compound	symmetry	functional	remark	energy of mixing from Al and In in the Fm-3m structure [meV/atom]
Al3In	Pm-3m	DFT (PBEsol)	doubtful: it includes the strain energy of another functional's geometry	135.1
AlIn	P4/mmm	PET-MAD-S 1.6 (machine-learned potential)	doubtful: the cell and its end members may not have kept one structure	191.7
AlIn3	Pm-3m	r2SCAN meta-GGA	doubtful: it includes the strain energy of another functional's geometry	140.9